triclinic Bi1 O4 Te1 (P1), point defect Sb_{Te} (3-fold site), 1 in 8 by HSE → ΔE_sub 0.3 eV
tetragonal yttrium tin sulfide Y5SnS4(110) surface (I4/m), 12.5 Å film by r²SCAN → mean nearest-neighbour distance 2.695 Å, distance between the top and bottom atomic planes of the slab 11.71 Å, minimum interatomic distance 2.578 Å
Ga3Al2N2Sb3 (Cm), (010) surface, 7.7 Å film by r²SCAN → valence band maximum below the vacuum level 5.0 eV
monoclinic ordered In0.4Al0.6P0.4As0.6 (Cm), point defect S_{P} (next to 4 Al), 1 in 6 by r²SCAN → ΔE_sub 0.5 eV
trigonal hafnium zirconium sulfide HfZr2S6(11-20) surface (P-3m1), 9.4 Å film by GGA-PBEsol (remark: doubtful: the gap is so narrow that the bands may be crossed or inverted) → calculated minimum direct energy gap 0.450 eV
monoclinic ordered Cs0.5Rb1.5CdSn (Pm), point defect v_{Sn}⁰ (8-fold site), 32-atom cell, from the pure elements by AM05 (remark: doubtful: it includes the strain energy of another functional's geometry) → defect formation energy 1.5 eV
HfPdAs (P-62m), (10-10) surface, 11.5 Å film by r²SCAN → surface energy σ 1.6 J m-2
rhombohedral Ba2Au6ZnGa intermetallic (R-3m), point defect Si_{Ga}, 1 in 4 by optB88-vdW (remark: doubtful: it includes the strain energy of another functional's geometry) → ΔE_sub 0.0 eV